First-principles data

| Compound | Symmetry | Case | Functional | Result |
|---|---|---|---|---|
| Y8RuCu2 | #12 | - | WC | calculated energy band gap 0.00 eV |
| Mo12PtGe3 | #47 | tin substitutional on germanium (Sn_Ge) (site 2 of 2), 1/6 substitution | hybrid DFT (HSE06) | DOS within ~0.4 eV of E_F 0.408 states/eV per atom |